First-principles data

Formula & Case & Functional & Remark & Result \\
\hline
A-type La$_2$O$_3$ & $\mathrm{Ge_{La}}$–$\mathrm{F_{O}}$ center, charge +1, spin 1/2, on the O site with 6 La at a mean 2.73 Å, about Cs symmetry, nucleus: La with 7 O at 2.34 to 2.70 Å, 3.48 Å from the atom with the most spin & HSE06 hybrid DFT & this charge is never the stable one; the isotropic part lacks core polarization & ¹³⁹La isotropic hyperfine coupling constant 15.6 MHz; ¹³⁹La dipolar hyperfine term A$_{dip}$ (A∥ = A$_{iso}$ + 2A_dip) 0.59 MHz \\
amorphous phase of InGaZnO$_4$ & reaction In-O + HF → In-F + H-O of one molecule with one In-O bond, at a representative 2.26 Å In–O bond, with the attacked In coordinated by 6 O, and the leaving O by 2 Zn and 2 In at 90°, 99° and 132° to that bond & PBE0-D3(BJ) on r2SCAN+rVV10 geometries & the same calculation in r2SCAN+rVV10 missed its lab check on reaction energies; a learned potential made the glass; other bonds change too; the search is unsure in glasses with a metal; the molecule falls apart with no barrier & ΔE$_{rxn}$ (vs. free molecule + empty glass, negative = favourable) 0.34 eV \\
α-quartz GeO$_2$ & $\mathrm{Ni_{i}}$, growth conditions chosen to minimise the dopant's formation energy, Ni chemical potential -0.22 eV referenced to the element & r2SCAN with HSE06 band edges & a lower state may be missing; an unsure finite-size correction; not checked against measurements & formation energy (charge +3, Fermi level at VBM) -4.95 eV; formation energy (charge +2, Fermi level at VBM) -4.83 eV; midgap formation energy 0.66 eV \\
homogeneous gas-phase protolytic reaction between TiBr$_4$ and PH$_3$ producing Ti(PH$_2$)Br$_3$ and HBr & - & CCSD(T)//ωB97X-D3(BJ) & the same calculation in ωB97M-V missed its lab check on activation energies; its basis overbinds saddles with such heavy atoms, so the barrier is probably too low & activation enthalpy at 298 K relative to the separated reactants on the singlet surface 152.4 kJ/mol \\
MgO & $\mathrm{Vac_{Mg}}$–$\mathrm{Al_{Mg}}$ center, charge 0, spin 1/2, about Cs symmetry, nucleus: O with 5 Mg at 2.00 to 2.07 Å, 3.05 Å from the atom with the most spin, mean of 2 alike & r2SCAN on HSE06 geometries & HSE06, which gave the structure, may spread the hole too far; its structure isn't quite that of the measured centre & electric quadrupole interaction constant eQV_zz/h of O-17 0.89 MHz; site spin magnetisation (Voronoi-cell integration) 0.064 electrons \\
amorphous mixed oxide of indium, gallium and zinc in the atomic proportions 1:2:1 & Ga atom (bonded to 4 O; 3.32 Å from the defect) at interstitial H (charge +1; as a hydroxyl; nearest metals Ga at 2.4 Å, Zn at 2.6 Å, Ga at 2.7 Å, Ga at 3.3 Å and In at 3.4 Å) & r2SCAN meta-GGA & such values missed their lab check; a learned potential made the glass; the sign means little, as η is near 1 & gallium-71 quadrupolar coupling C_Q -11.4 MHz; EFG tensor asymmetry 0.98 \\
the gas-phase ligand exchange Cu(iPr-amd) + Al(N(CH3)2)3 → Cu(N(CH3)2) + Al(N(CH3)2)2(iPr-amd) & iPr-amd: N,N'-diisopropylacetamidinate & ωB97X-D3(BJ) & - & change in entropy from reactants to products at 298 K and 1 bar 8.5 J/(mol K); change in zero-point energy on reaction -2.3 kJ/mol \\
amorphous In-Zn oxide (In:Zn = 1:5) & O atom (neighbours Zn at 1.96 Å (which has 4 O), Zn at 1.96 Å (4 O), Zn at 2.00 Å (4 O), Zn at 2.08 Å (5 O)), defect-free, quenched sample 5, 1 eV broadening, energy scale calibrated to ZnO's measured peak & LAK with a full core hole on r2SCAN geometries & not checked against measurements; a learned potential made the glass & peak absorption cross section at the oxygen K edge (1st peak out of 2) 1.22 Mb; O K-edge XAS peak cross-section (peak 2 of 2) 0.47 Mb \\